Simulation summary

a shorted capacitor of polar (Pca21) ZrO2 (001) between Mo(110) electrodes, 8 cation planes thick, bcc Mo strained to fit the film, abrupt single-domain model, polarization counted from cubic fluorite, with 1/2 O added and 1/2 H added for each outermost cation at its top interface, polarized toward the top interface by r²SCAN+rVV10 (remark: not checked against measurements; includes any change in the interface's reconstruction) => energy change from the stoichiometric interface (relative to O2 and H2 at 0 K, uncorrected) -4.84 eV per OH added